First-principles data

monoclinic TiGe2O6 [C2, No. 5] | r2SCAN (remark: doubtful: the cell and its end members may not have kept one structure) | enthalpy of mixing ΔH_mix from the P3221 end members TiO2 and GeO2: -2.890 meV atom⁻¹
monoclinic Ti2GeO6 [C2, No. 5] | PBE0 (remark: doubtful: it includes the strain energy of another functional's geometry) | enthalpy of mixing ΔH_mix from the P3221 end members TiO2 and GeO2: 3.291 meV atom⁻¹